Mg2CdZnO4 (P3m1, No. 156) (biaxially strained by +1.2% in the (11-20) plane) was studied in LDA, where its energy relative to the unstrained cell equals 1.735 meV/atom and its mean in-plane stress, positive in tension equals 1.882 GPa. Within SevenNet-0+D3(BJ) (machine-learned potential), MoSSe (P-6m2, No. 187) (applied [11-20]–[1-100] shear of +6.75%) is found to have an energy relative to the unstrained cell of 10.36 meV/atom and a shear stress of 2.658 GPa. Cr2FeCoO6 (R3, No. 146) (biaxially strained by -1% in the (11-20) plane) was studied in SevenNet-0 (machine-learned potential), where its energy relative to the unstrained cell equals 1.173 meV/atom and its mean in-plane stress, positive in tension equals -1.881 GPa. Within MEAM (force field), Co3Fe (C2/m, No. 12) (biaxially strained by +2.4% in the (001) plane) is found to have an energy relative to the unstrained cell of 9.457 meV/atom and a mean in-plane stress, positive in tension of 5.209 GPa.